Calculated properties

cubic AgCl6Cs2W (space group Fm-3m) | r2SCAN+rVV10 | formation energy: -1.53 eV per atom
trigonal Bi2Mn5Se2 (space group P-3m1) | r2SCAN+rVV10 | volume: 24.2 Å³ per atom
Zr2Br3Cl (space group P21/m) | r2SCAN+rVV10 | formation energy: -1.62 eV per atom
orthorhombic Co3S5Se (space group Pmn2_1) | r2SCAN meta-GGA | density: 5.15 g/cm³ | energy above competing phases: 20 meV/atom | cohesive energy: 3.92 eV/atom | states at Fermi level: 0.33 per eV per atom
tetragonal BiTi2 (space group I4/mmm) | r2SCAN meta-GGA | shear modulus: 34 GPa | Young's modulus: 89 GPa
orthorhombic ordered InSb0.75P0.25 (space group Pmm2) | r2SCAN+rVV10 | density: 5.52 g/cm³ | energy above competing phases: 25 meV/atom | cohesive energy: 3.03 eV/atom
cubic Ca3Sn (space group Pm-3m) | r2SCAN meta-GGA | net magnetic moment: 0.00 μB per atom
rhombohedral AlPt2Y (space group R-3m) | r2SCAN meta-GGA | density: 11.01 g/cm³ | cohesive energy: 5.96 eV/atom | states at Fermi level: 0.497 per eV per atom
tetragonal HgTeTh (space group P4/nmm) | HSE06 hybrid DFT | theoretical band gap: 0.00 eV
cubic AmTe (space group Fm-3m) | r2SCAN+rVV10 | net magnetic moment: 3.50 μB per atom
orthorhombic ordered Na0.5Li1.5Te (space group Pmn2_1) | r2SCAN meta-GGA | volume: 23.1 Å³ per atom
tetragonal Co3Mn5Si2 (space group I4_1md) | r2SCAN+rVV10 | density: 7.08 g/cm³ | cohesive energy: 4.53 eV/atom | states at Fermi level: 0.39 per eV per atom